Calculated properties

Task: estimate the a mean-field microkinetic model on rev-vdW-DF2 (worse than guessing on published processes) result for Mo growth on Mo(110) by thermal ALD, half-cycle A: MoF5, half-cycle B: NH3 (doses: 10 Pa for 2 s then 100 Pa for 10 s, with 5 s purges) (remark: this model missed its lab check; no growth of Mo, with solid MoN favoured; that may be false, as this functional puts deposition too far uphill).
Answer: net Mo loading per cycle at T = 200 °C 0.00 atoms/nm², net Mo loading per cycle at T = 300 °C 0.00 atoms/nm² and net Mo loading per cycle at T = 400 °C 0.00 atoms/nm²